First-principles data

PBEsol gives monoclinic Ho₅S₇ (C2/m, #12) (remark: 4f moments left out) a net magnetic moment μ of 0.00 μ_B/atom.